DFT results

RPBE predicts that a regular C-C bond near the interface of SiO2 on the polar faces of 4H-SiC (model 4) (1.1 Å into the 4H-SiC from interface 1, the Si face, (0001), of 4H-SiC against SiO2, total charge 0, reaction: C-C + H2 → C-H + H-C) (remark: one path at one site in one model; not checked against measurements) has an IS energy referenced to the separated reactants, neutral site and gas-phase H₂ of 0.50 eV, an apparent reaction barrier measured from the isolated neutral site and gaseous H₂ of 4.12 eV and an EFS − E(site⁰) − E(H₂, gas) of 0.89 eV.
RPBE on rescaled r2SCAN geometries predicts that (111) cleavage through a layer of substitutional Mn on Al sites in cubic Al (space group No. 225) (manganese sheet concentration 3.63/nm², equivalent to 1 in every 4 primitive planar cells, neutral supercell, split at an interlayer distance of 2.30 Å) (remark: not checked against measurements) has a change in work of separation per Mn solute atom vs. the undoped crystal, without surface relaxation of 0.27 eV, a rigid-block cohesive strength estimated at the separation of maximum traction in r2SCAN of 12.1 GPa and a relative change in maximum cleavage stress with respect to the pristine crystal, estimated at the separation where the r²SCAN traction peaks of 12.0 %.
PBE0-D3(BJ)/SMD//B3LYP-D4 gives Si–C bond cleavage in the SiC or SiCO cluster model Si(OH)₃-CH₂SiH₃ by OH⁻ in aqueous solution (no further explicit waters, etchant at 1 mol/L, associative path) (remark: this method missed its lab check; with so few waters the separated reactants lie too high, so the etchant seems too reactive) a Gibbs free energy barrier at 25 °C (largest rise from the reactants or any preceding minimum) of 86.0 kJ/mol and a decadic logarithm of the Eyring–Polanyi rate per bond in s⁻¹ at 25 °C with etchant at 1 mol dm⁻³ of -2.3.
r2SCAN+rVV10 gives the band of the symmetric C-H stretch of CH3 bonded to O (one mode per cell) at the reacting site after the step N-H* + Hf(MeCp)2Me(OMe) → N-Hf(MeCp)2(OMe)* + CH4 on β-Si3N4(0001) with 6.0 NH2 and 6.0 NH per nm² (1.5 nm² cell) (remark: not checked against measurements; the product may have lower forms) an infrared intensity per cell for polarization perpendicular to the surface of 4.6 km/mol.
transition-state theory on optB88-vdW//r2SCAN+rVV10 predicts that the reaction MoCl5 → MoCl4* + Cl* at a full inhibitor layer of 3-hexyne (bound by hexyne → C6H9* + ½ H2; 3.0 per nm²) on pristine Pt(111) (1.67 nm² slab cell, gas phase at 10 Pa) (remark: not checked against measurements; a surface atom is drawn up, over an unknown barrier; an unconfirmed saddle; each molecule is taken to wait as the bound ion; the adsorbed precursor is ionized, so this holds only at about one per cell; the product can fall back, so it assumes a further step that takes 1 s; with estimated vibrations) has a log10 of the net rate per site in s⁻¹ at 250 °C, ignoring competing reactions of -17.8, a log10 of the net rate per site in s⁻¹ at 400 °C, ignoring competing reactions of -15.4 and a log10 of the net rate per site in s⁻¹ at 550 °C, ignoring competing reactions of -15.1.
DFT (r2SCAN) predicts that an O atom (bonded to 1 In, 1 Ga and 1 Zn; 1.95 Å from the defect) at interstitial H (charge -1; as a hydroxyl; nearest metals In at 2.4 Å, In at 2.5 Å, Zn at 2.6 Å, Zn at 2.8 Å and Ga at 3.1 Å) in amorphous InGaZnO4 of low density (5.24 g/cm³) (remark: such values missed their lab check; a learned potential made the glass; metals trap two of the electrons, and in HSE06 such forms are almost never as stable as charge +1; includes a lasting rearrangement of the glass) has a ¹⁷O quadrupolar coupling constant C_Q of 4.76 MHz and a η (EFG) of 0.59.
HSE06 on r2SCAN geometries predicts that an In atom (with a share of the trapped electrons; neighbours O at 2.07, 2.09, 2.13 and 2.61 Å; nearest metal In at 2.75 Å; 3.02 Å from the defect) at interstitial H (charge -1; as a hydroxyl; nearest metals In at 2.6 Å, In at 2.7 Å, In at 3.0 Å, Zn at 3.0 Å and In at 3.2 Å) in amorphous In-Ga-Zn oxide (In:Ga:Zn = 4:2:3) (remark: such values missed their lab check, which had only other elements; a learned potential made the glass; metals trap two of the electrons, and in HSE06 such forms are almost never as stable as charge +1; the sign means little, as η is near 1) has a ¹¹⁵In quadrupolar coupling constant C_Q of -198 MHz and a η (EFG) of 0.91.
HSE06-D3//r2SCAN+rVV10 predicts that CH₄ on the clean wurtzite ZnO(101̄0) surface (molecular adsorption, coverage 0.75 nm⁻²) has a binding energy to the surface (negative if bound) of -0.30 eV.